Calculated properties

| crystal | symmetry | system | functional | remark | result |
|---|---|---|---|---|---|
| hydroxyl-covered m-HfO₂(-111) with terminal OH at 2.3/nm², bridging OH at 2.3/nm² and H₂O at 2.3/nm² | - | surface Hf atom (bonded to 6 O; 2.3 Å below the adsorbate-free surface's top heavy atom) beside intact adsorbed Hf(NEtMe)4, surface coverage 0.76 nm⁻² | r²SCAN on r²SCAN+rVV10 geometries | at best metastable, as a reacted form is lower; a bond of the surface opens | Bader charge of Hf (ground state) 2.61 e; Bader charge of Hf (with the core hole, counting its charge) 2.75 e |
| bond scission in MoN(PF₃)* to give MoN* and PF₃* on a β-Mo₂N(001) slab terminated by Mo and N atoms | - | - | RPBE//rev-vdW-DF2 | a ligand is bound by another atom than usual; no saddle was found on the path | energy of the proposed path's top above the adsorbed reactant 0.07 eV |
| substitutional N on the O site near the interface of Al₂O₃ on Al₀.₂₅Ga₀.₇₅N(0001) | - | 1.0 Å into the amorphous Al2O3 from interface 1, the Ga face, (0001), of Al0.25Ga0.75N against Al2O3, at a site bonded to 2 Al + 1 Ga, Fermi level at the VBM of Al0.25Ga0.75N, against N2 molecules and O2 molecules | r2SCAN | one site in one model; includes a wider rearrangement of the stack; not converged with the cell's size; not checked against measurements | formation energy (charge +4) 3.84 eV; formation energy (charge +2) 3.67 eV |
| Ga dangling bond back-bonded to three N atoms near the interface of SiO₂ on the polar faces of GaN | - | 0.7 Å into the GaN from interface 1, the Ga face, (0001), of GaN against SiO2, total charge 0, reaction: Ga-Cl + H2O → Ga-OH + HCl | HISS + transition-state theory with a kT/h prefactor | one path at one site in one model; not checked against measurements | log10 of the zero-point-corrected forward rate per second (at 125 °C) -11.5; log10 of the zero-point-corrected forward rate per second (at 400 °C) -1.3; log10 of the zero-point-corrected reverse rate per second (at 125 °C) 8.8; log10 of the zero-point-corrected reverse rate per second (at 400 °C) 10.7 |
| aqueous cleavage of the Si-O bond of Si(OH)3-OCH3 (a cluster model of deposited SiO2) by water (helped by H3PO4) | - | 1 M etchant, 3 more waters treated explicitly, associative channel | ωB97M-V/SMD//B3LYP-D4 | this method missed its lab check | gas-phase electronic part of the Gibbs energy barrier at 25 °C -2.7 kJ/mol; continuum solvation part of the Gibbs energy barrier at 25 °C 3.3 kJ/mol; zero-point part of the Gibbs energy barrier at 25 °C 8.6 kJ/mol; thermal enthalpy part of the Gibbs energy barrier at 25 °C -5.4 kJ/mol; entropic (-TΔS) part of the Gibbs energy barrier at 25 °C 65.6 kJ/mol |
| hydroxylated α-cristobalite SiO₂(101) with 4.9 single silanols per nm² | - | etch step H(g) → H (on its neighbour O), with none of the surface's bonds parted, though O-Si is stretched to 2.3 Å (the first reaction of H• near the Si-O back bond of (*O)2(*S)SiF; S in place of one of the site's O neighbours), A = 1.63 nm² per surface cell | RPBE//r²SCAN+rVV10 | not checked against measurements | adsorption energy before reaction (negative if bound) 0.05 eV; reaction energy (from the separated reactants to the product) 0.83 eV |
| MoN | Pnma | C bound to the Mo vacancy | RPBE on rescaled r²SCAN geometries | not checked against measurements | log10 of the vacancies per host atom needed to trap half of the C (100 °C) -7.7; log10 of the vacancies per host atom needed to trap half of the C (400 °C) -4.2; log10 of the vacancies per host atom needed to trap half of the C (800 °C) -2.5 |
| amorphous In-Ga-Zn oxide (In:Ga:Zn = 1:4:1) | - | O atom (neighbours Ga at 1.82 Å (which has 4 O), Zn at 2.00 Å (4 O), In at 2.18 Å (6 O)), defect-free, quenched sample 5, 1 eV broadening, energy scale calibrated to ZnO's measured peak | LAK with a full core hole on r²SCAN geometries | not checked against measurements; a learned potential made the glass | peak cross-section of the O K-edge absorption (1st of 3 peaks) 0.99 Mb; peak cross-section of the O K-edge absorption (2nd of 3 peaks) 0.95 Mb; peak cross-section of the O K-edge absorption (3rd of 3 peaks) 0.45 Mb |